DFT results

V<sub>3</sub>Au<sub>2</sub> in I4/mmm, no. 139
functional: r2SCAN + SOC
magnetic anisotropy constant: 0.15 MJ/m³
magnetic anisotropy energy: 0.037 meV per magnetic atom

MgVF<sub>5</sub> in P2<sub>1</sub>/c, no. 14
functional: r2SCAN + SOC
magnetic anisotropy constant: 0.026 MJ/m³
magnetic anisotropy energy: 0.014 meV per magnetic atom